Calculated properties

WGeSi (space group Cm), +1% uniaxial strain along [010]
functional: DFT (LDA)
longest W bond length in the first coordination shell: 2.721 angstrom
average lateral strain: -0.151 %

ordered W₀.₇₅Mo₀.₂₅Se₂ (space group Pmm2), +3% uniaxial strain along [010]
functional: PBE+D3(BJ)
longest W bond length in the first coordination shell: 2.538 angstrom
average lateral strain: -0.126 %

ZrW₂TiSi₄ (space group Pm), +0.75% biaxial strain in the (001) plane
functional: DFT-PBE
longest W bond length in the first coordination shell: 2.703 angstrom
ε_⊥ (normal to the (001) plane): -0.744 %

HfWO₅ (space group Pm), -3% biaxial strain in the (010) plane, other dimensions held
functional: DFT-PBEsol
remark: doubtful
longest W bond length in the first coordination shell: 1.985 angstrom

W₂MoO₉ (space group Cmmm), +2% biaxial strain in the (001) plane
functional: DFT-PBEsol
longest W bond length in the first coordination shell: 1.936 angstrom
ε_⊥ (normal to the (001) plane): -0.223 %

WMoO6 (space group P21/m), +1.5% biaxial strain in the (001) plane
functional: rev-vdW-DF2
longest W bond length in the first coordination shell: 2.099 angstrom
ε_⊥ (normal to the (001) plane): -2.195 %

WMo2ReS8 (space group Pmm2), +0.75% uniaxial strain along [001]
functional: PBE+D3(BJ)
longest W bond length in the first coordination shell: 2.406 angstrom
average lateral strain: -0.114 %

WMo₂Si₆ (space group C222), -0.75% biaxial strain in the (010) plane
functional: DFT-PBEsol
longest W bond length in the first coordination shell: 2.670 angstrom
ε_⊥ (normal to the (010) plane): 0.383 %